formula, space group, case, functional, result
HfCoP, Pnma, electrons, HSE06 with spin–orbit coupling, S at carrier concentration 1e+18 cm⁻³ and T = 900 K -39 uV/K; S at carrier concentration 1e+19 cm⁻³ and T = 900 K -40 uV/K; S at carrier concentration 1e+20 cm⁻³ and T = 900 K -47 uV/K; S at carrier concentration 1e+21 cm⁻³ and T = 900 K -61 uV/K
CaIn2SnO6, "R3, rhombohedral", -, r²SCAN, root-mean-square displacement of calcium along the c axis at 298 K 0.081 Å; rms displacement of Ca perpendicular to c at 298 K 0.074 Å; root-mean-square displacement of indium along the c axis at 298 K 0.070 Å; rms displacement of In perpendicular to c at 298 K 0.064 Å; root-mean-square displacement of tin along the c axis at 298 K 0.063 Å; rms displacement of Sn perpendicular to c at 298 K 0.059 Å
Sr3Pd4Ge4, "Immm, orthorhombic", -, r²SCAN, "temperature coefficient of resistance (TCR) at room temperature 0.35 % per K; specific electrical resistance at 77 K 8.8 μΩ·cm; 8 nm wire resistivity at room temperature along the best of three axes 40 μΩ·cm; current-weighted MFP at room temperature 4.9 nm; transport relaxation time τtr (Drude model, 300 K) 7.6 fs; Wiedemann–Franz electronic thermal conductivity at room temperature 17 W/(m·K)"
K3CuS2, R-3c, -, r2SCAN+rVV10, first moment of the normalized potassium partial phonon density of states 113 1/cm; first moment of the normalized copper partial phonon density of states 145 1/cm; first moment of the normalized sulfur partial phonon density of states 198 1/cm
AsTeS2, P1, -, r2SCAN+rVV10, formation energy from the elements -0.04 eV per atom
BaVN2, "Cmce, orthorhombic", at a temperature of 600 K, r²SCAN, a-axis phonon thermal conductivity κph 2.2 W/(m·K); κL along b 0.97 W/(m·K); c-axis lattice thermal conductivity 2.4 W/(m·K)
MgMnO3, "Pnma, orthorhombic", -, r2SCAN+U, rms atomic displacement of magnesium per Cartesian direction at 0 K 0.053 Å; rms atomic displacement of manganese per Cartesian direction at 0 K 0.033 Å; rms atomic displacement of oxygen per Cartesian direction at 0 K 0.053 Å
Ta5B6, "Cmmm, orthorhombic", "tantalum 4f core state, reference: tantalum, in space group 229", r²SCAN, core-level binding energy referenced to the Fermi level 22.91 eV; XPS chemical shift 1.31 eV; core-level binding energy shift due to initial-state effects 1.07 eV; BE shift due to core-hole screening 0.25 eV
A15 V3Ir, -, -, PBEsol with spin–orbit coupling, free-carrier plasma frequency 3.7 eV; rms Fermi velocity 0.34 ×10⁶ m/s; total DOS at the Fermi level (both spins) 0.61 per eV per atom; EPC constant λ 0.34; transport electron-phonon coupling constant 0.34; phonon energy at which the cumulative transport electron-phonon coupling reaches half its total 28 meV
ZnAlSbTe, "R3m, rhombohedral", -, r2SCAN+rVV10, percent change in lattice parameter a per 1% change in volume 0.34; percent change in lattice parameter c per 1% change in volume 0.32
RhSi3P3, "P21, monoclinic", -, r2SCAN with spin–orbit coupling, intrinsic Seebeck coefficient along the direction of highest electrical conductivity at 900 K -71 uV/K; intrinsic S at T = 900 K along the principal axis with the second-largest σ -65 uV/K; thermoelectric power of the undoped crystal along its least conducting principal axis at 900 K -330 uV/K
Sr3Ga2N4, C2/c, at 600 K, r²SCAN, median heat-carrier MFP 18 nm; median vg of heat-carrying phonons 3.0 km/s; median relaxation time of heat-carrying phonons 5.5 ps